Computed values

crystal; symmetry; system; method; remark; result
cubic germanium nitride; #220; interstitial H; DFT-r2SCAN; -; ΔM_tot of the cell on adding one H atom 0.00 Bohr magnetons
cubic Nb3Re; #225; interstitial H; DFT-r2SCAN; -; ΔM_tot of the cell on adding one H atom 0.00 Bohr magnetons
tetragonal Nb5MoSb2; #115; interstitial H; DFT-r2SCAN; -; ΔM_tot of the cell on adding one H atom 0.00 Bohr magnetons
orthorhombic ScTi2NbN4; #65; interstitial H; DFT-r2SCAN; -; ΔM_tot of the cell on adding one H atom 0.00 Bohr magnetons
cubic LiCdBi; #216; interstitial H; r2SCAN+rVV10; -; ΔM_tot of the cell on adding one H atom 0.00 Bohr magnetons
monoclinic Mo2N3; #8; interstitial H; DFT-r2SCAN; -; ΔM_tot of the cell on adding one H atom 1 Bohr magnetons
tetragonal tungsten monoboride; -; interstitial H; revTPSS; -; ΔM_tot of the cell on adding one H atom 0.00 Bohr magnetons
VAlB4; Cmcm; interstitial H; DFT-r2SCAN; -; ΔM_tot of the cell on adding one H atom 0.16 Bohr magnetons
chalcopyrite silver gallium telluride; -; interstitial H; r2SCAN+rVV10; -; ΔM_tot of the cell on adding one H atom 0.00 Bohr magnetons
β-Y5Mg24; -; interstitial H; DFT-r2SCAN; -; ΔM_tot of the cell on adding one H atom -0.18 Bohr magnetons
tetragonal Mg4In2N; #141; interstitial H; revTPSS; -; ΔM_tot of the cell on adding one H atom 0.00 Bohr magnetons
Er3PdCu; R3; interstitial H; DFT-r2SCAN; 4f moments left out; ΔM_tot of the cell on adding one H atom 0.00 Bohr magnetons
cubic CoCuAl2; #225; interstitial H; DFT-r2SCAN; -; ΔM_tot of the cell on adding one H atom 0.47 Bohr magnetons
γ-Si3N4; Fd-3m; interstitial H; DFT-r2SCAN; -; ΔM_tot of the cell on adding one H atom 0.98 Bohr magnetons
zinc aluminate spinel; #227; interstitial H; DFT-r2SCAN; -; ΔM_tot of the cell on adding one H atom 1 Bohr magnetons
hexagonal Fe9Sn5; #187; interstitial H; DFT-r2SCAN; -; "ΔM_tot of the cell on adding one H atom 0.22 Bohr magnetons; net moment loss −ΔM on addition of one H atom -0.22 Bohr magnetons"
chalcopyrite MgSiN2; I-42d; interstitial H; DFT-r2SCAN; -; ΔM_tot of the cell on adding one H atom 1 Bohr magnetons
CoNi3Si6P2; R-3m; interstitial H; DFT-r2SCAN; -; ΔM_tot of the cell on adding one H atom 0.00 Bohr magnetons
monoclinic LaNi2In2; #12; interstitial H; DFT-r2SCAN; -; ΔM_tot of the cell on adding one H atom 0.00 Bohr magnetons
cubic Hf5Zr4Pt18; #216; interstitial H; DFT-r2SCAN; -; ΔM_tot of the cell on adding one H atom 0.00 Bohr magnetons
trigonal Mg2B; #164; interstitial H; DFT-r2SCAN; -; ΔM_tot of the cell on adding one H atom 0.00 Bohr magnetons
hexagonal TiTaC2; #194; interstitial H; DFT-r2SCAN; -; ΔM_tot of the cell on adding one H atom 0.00 Bohr magnetons
trigonal Mg5InSb4; #164; interstitial H; DFT-r2SCAN; -; ΔM_tot of the cell on adding one H atom 0.00 Bohr magnetons
monoclinic Ti4NbN5; #12; interstitial H; DFT-r2SCAN; -; ΔM_tot of the cell on adding one H atom 0.00 Bohr magnetons